La6SiSe3S2 (C2/m) | r2SCAN+rVV10 | volume: 27.6 Å³/atom
Sr3SbP (P21/c) | r2SCAN+rVV10 | volume: 34.0 Å³/atom
Mn3KCs4Br12 (Im-3m) | r2SCAN+U+rVV10 | volume: 33.0 Å³/atom
Tl3LiSb2Se6 (C2/m) | r2SCAN+rVV10 | volume: 25.9 Å³/atom
BePt4Ce2Si3 (P-4m2) | r²SCAN | volume: 17.4 Å³/atom
GaCo8Fe4Ge3 (R-3m) | r²SCAN | volume: 11.5 Å³/atom
PdCuBiTe3 (P212121) | r2SCAN+rVV10 | volume: 26.9 Å³/atom
PtCa6Te2 (P-62m) | r2SCAN+rVV10 | volume: 29.6 Å³/atom
Co4Ca3O9 (P1) | r2SCAN+U | volume: 13.2 Å³/atom
InCoTi2 (P4/mmm) | r²SCAN | volume: 16.4 Å³/atom
SnLi2P2O7 (P-1) | r²SCAN | volume: 12.6 Å³/atom
CsRbHfTe3 (C2/c) | r2SCAN+rVV10 | volume: 41.9 Å³/atom
Zr3Te4S2 (P3m1) | r2SCAN+rVV10 | volume: 28.2 Å³/atom
Pt3Ni2Fe (Cmmm) | r²SCAN | volume: 13.4 Å³/atom
Co6Fe5Ti (Cmmm) | r²SCAN | volume: 11.7 Å³/atom
UP2S6 (P42/m) | r2SCAN+rVV10 | volume: 25.3 Å³/atom